DFT results

Al2Mg4Y3 (C2/m) | PET-OMat-S (machine-learned potential) (remark: without LO-TO splitting) | highest zone-center phonon frequency 288 cm⁻¹
CrAu4 (I4/m) | MACE-MPA-0 (machine-learned potential) | volume 17.6 Å³ per atom
AlCrF6 (R-3) | DFT-PBEsol | lattice constant a 4.939 Å | lattice constant c 12.86 Å | density 3.538 g/cm³ | mean distance to the nearest neighbour 1.824 Å
Ni3In (Pm-3m), +1.5% shear strain between [001] and [110] | OFR2 | net magnetic moment 0.19 μB per atom
ZnRh3Ca2 (R-3m), +1% uniaxial strain along [0001] | DFT (r2SCAN) | volume 17.8 Å³ per atom
WS2 (tungsten disulfide) (P-6m2) | rev-vdW-DF2 | computed smallest direct gap 1.811 eV [lab value: WS2 (phase not stated): smallest direct gap 1.93 eV (single crystal, 5 K, exciton transition at K point, optical absorption)]
TaMnNi6 (P4/mmm) | hybrid DFT (HSE06) | net magnetic moment 0.67 μB per atom
Mg2Ge3ZnS6 (P2/m) | DFT (r2SCAN) | formation energy -0.72 eV per atom
zircon-type ytterbium orthovanadate | PET-OMat-S (machine-learned potential) | shear modulus (Hill average) 50.15 GPa | Young's modulus (Hill average) 134.0 GPa | elastic constant C11 238.9 GPa | elastic constant C12 56.51 GPa | elastic constant C13 87.61 GPa | elastic constant C33 295.9 GPa
beta-As2Te3 (R-3m), +0.75% biaxial strain in the (0001) plane | TASK | computed band gap 0.27 eV [lab value: unstrained As2Te3 (C2/m): band gap 1.0 eV (298 K)]
AgBiS2 (silver bismuth sulfide) (P4mm) | PBEsol+D3(BJ) (remark: doubtful: it relaxed to a cell whose proportions differ from the given one's by over 8%) | formation energy -0.31 eV per atom [lab value: AgBiS2 (phase not stated): formation enthalpy -118.6 kJ/mol (298 K, EMF)]
Re2W6Cr3 (C2/m) | DFT-PBEsol (remark: without LO-TO splitting) | highest zone-center phonon frequency 260 cm⁻¹
NbTl3P2Cl2 (Fmm2) | hybrid DFT (HSE06) | computed band gap 1.44 eV
Hf3Ba4O10 (I4/mmm) | hybrid DFT (HSE06) | computed band gap 5.15 eV
Na3Cs3Sb2 (P3m1) | hybrid DFT (HSE06) | volume 44.3 Å³ per atom
CO2 (Pa-3), at 3 GPa | GW (G₀W₀@PBE) | computed band gap 10.63 eV